DFT results

According to GGA-PBEsol, orthorhombic MoTi₂CN₂ in Imm2, No. 44 (at the lattice parameters of Ti₂HfCN₂) has a density of states within about 0.2 eV of the Fermi energy of 0.440 states/eV per atom.